Calculations on N2O adsorbed on Mo(110) with a precoverage of 3.6 PF3 nm⁻² (1.12 nm² surface supercell) with rev-vdW-DF2 (remark: an adsorbed state may be short-lived; only a state on top of the layer, and a chemisorbed one may have been missed; it may split as it lands) yield a N-N bond length within the adsorbate of 1.14 Å and a N-O bond length within the adsorbate of 1.19 Å.